Within PET-OMAD-S (machine-learned potential), NbPtCu [No. 187] is found to have a formation energy from the elements of -0.41 eV atom⁻¹.

LaCu4Zn2 [No. 139] was studied in PET-OMat-S (machine-learned potential), where its elastic stiffness coefficient c44 equals 25.60 GPa, its Poisson's ratio (Hill) equals 0.336, its longitudinal wave velocity of the polycrystalline aggregate equals 4.084 km/s, its polycrystalline transverse sound velocity equals 2.031 km/s and its Debye characteristic temperature from elastic data equals 270.5 K.

wurtz-stannite ZnCu2SiS4 was studied in PBEsol (remark: without LO-TO splitting), where its highest-frequency Γ mode without LO–TO splitting equals 510 cm-1.

Within r2SCANh, CdMgO2 [P63/mmc] is found to have an atomic volume of 15.7 Å³/atom.

LaPt2Au [No. 12] was studied in BEEF-vdW, where its DOS near EF (about ±0.4 eV) equals 0.369 states/eV per atom.

Within r2SCAN, Sn3Si7 [R3m] (remark: doubtful: so small a gap may close between the k-points) is found to have a theoretical VBM–CBM gap of 0.09 eV.

Within r2SCAN, MgZn3S2Se2 [No. 156] (with the lattice vectors of CdZn3S2Se2) is found to have an average distance from each atom to its closest neighbor of 2.410 Å and a mean bond length between the Mg site and its 4 nearest neighbours of 2.491 Å.

Within SevenNet-l3i5 (machine-learned potential), Mg3ZnSn2O8 [No. 166] is found to have a bulk modulus B0 of 137 GPa.

GaAl2P3 [No. 21] was studied in DSH, where its theoretical Eg (direct) equals 2.392 eV.

Within HSE06, NiAs-type scandium monotelluride [No. 194] (remark: doubtful) is found to have an avg. Fermi velocity vF of 4.700 10⁵ m/s.

Within r2SCAN, KTaO3 [R-3] (remark: without LO-TO splitting) is found to have a highest-frequency Γ mode without LO–TO splitting of 791 cm-1. Experimentally, KTaO3 (phase not stated) has a highest zone-centre phonon of 837 cm⁻¹ (12 K, LO4 mode, infrared).

RhAg2CuAl4 [P3m1] was studied in HSE06, where its atomic volume equals 15.7 Å³/atom.